DFT results

compound, symmetry, case, method, remark, result, measured
InPTeZn, R3m, -, CAM-B3LYP, -, volume 27 Å³/atom, -
Li2Se2Sr, P-3m1, -, WC, -, bulk modulus 39 GPa, -
ilmenite lithium niobate, -, uniaxially strained by +0.75% along [1-100], RS-DDH, -, calculated band gap 6.2 eV, "unstrained LiNbO3 (R3c): optical gap 3.78 eV (single crystal, indirect, non-reduced crystal, optical absorption)"
Ge2La4SSe, Imma, "Imma-ordered, unlike-pair fraction 62%", MACE-MPA-0 (machine-learned potential), -, formation energy -1.5 eV/atom, -
AsB2GaN2, Fmm2, -, LAK, -, electron effective mass 0.35 m_e, -
Li4CoSn2S7, C2, -, optB86b-vdW, doubtful: it includes the strain energy of another functional's geometry, formation energy -0.9 eV/atom, -
CdSe7Zn6, R3m, -, PET-OMat-S (machine-learned potential), -, lowest optical phonon at the zone centre (negative if imaginary) 25.75 cm⁻¹, -
BaSiZn2, P63/mmc, -, DFT-LDA, doubtful: it includes the strain energy of another functional's geometry, formation energy -0.2 eV/atom, -
Cl4I2K2Te, I4/m, -, PET-OMat-S (machine-learned potential), -, elastic constant C44 3.97 GPa; Poisson's ratio (Hill average) 0.282; longitudinal speed of sound in a polycrystal 1.837 km/s; transverse speed of sound in a polycrystal 1.013 km/s; elastic Debye temperature 100.1 K, -
As6Cu4N12O, I-43m, same cell size and shape as Cu4P6N12O, PBEsol+DMFT, -, calculated band gap 1.8 eV, -
Mg2Rb4SiSn, Amm2, same cell size and shape as Cs4Mg2SnSi, r2SCAN meta-GGA, -, shear modulus (Hill average) 4.80 GPa; Young's modulus (Hill average) 12.07 GPa; Poisson's ratio (Hill average) 0.257; longitudinal speed of sound in a polycrystal 2.439 km/s; transverse speed of sound in a polycrystal 1.395 km/s, -
AgIn, R-3m, -, SCAN, doubtful: it includes the strain energy of another functional's geometry, formation energy 0.0 eV/atom, -